First-principles data

Task: estimate the r²SCAN+U result for Mn2(SO4)3 (P1).
Answer: mean atomic volume 12.8 Å³/atom

Task: estimate the DFT-r2SCAN result for Fe2 K2 O5 Pd1 (Imma).
Answer: mean atomic volume 17.3 Å³/atom

Q: What does r²SCAN+U give for As1 Fe1 Mn2 O6 (P-1)?
A: The maximum atomic magnetic moment μ_max is 4.09 μB, the saturation magnetisation μ_0M_s is 0.00 T and the lowest energy among non-FM spin configurations, referenced to FM is -139 meV per magnetic atom.

Task: estimate the DFT-r2SCAN result for Sb2Se3 (I-43d).
Answer: net spin moment 0.00 μ_B/atom

Task: estimate the r²SCAN+D4 result for Cl4 H1 N1 (P21/m).
Answer: ΔHf 0.02 eV per atom

Task: estimate the DFT-HSE06 result for Nb1 O6 Sc1 Sr2 (Fm-3m).
Answer: calculated band-gap energy 4.28 eV

Q: What does DD-r²SCANH with spin-orbit coupling give for Br1 Cl5 Pt3 (C2)?
A: The DD-r²SCANH direct–fundamental gap difference Eg,dir − Eg is 0.13 eV.

Task: estimate the DFT-r2SCAN result for rutile-type vanadium difluoride.
Answer: calculated density 3.98 g/cc, ΔE vs. competing phases -114 meV/atom and atomisation energy per atom 5.19 eV per atom
Experimentally, VF2 (P42/mnm) has a density of 3.96 g/cm³ (293 K).